DFT results

tetragonal CaCd3Si (P4/nmm) by DFT (PBEsol) → density of states within about 0.4 eV of the Fermi level 0.367 states/eV per atom
orthorhombic LaGa2 (Cmmm), biaxially strained by -2.4% in the (11-20) plane by DFT (PBEsol) → density of states within about 0.4 eV of the Fermi level 0.639 states/eV per atom
trigonal ZrTiN2 (P3m1) by DFT (PBEsol) → density of states within about 0.4 eV of the Fermi level 0.292 states/eV per atom
cubic Co3NiFe8 (Pm-3m), In-on-Fe substitution, substituted fraction x = 1/16 by DFT (PBE) → density of states within about 0.4 eV of the Fermi level 0.792 states/eV per atom, spin polarisation near the Fermi level -52.61 %, net spin moment of the cell 51.64 μB, largest spin moment on one atom 2.797 μB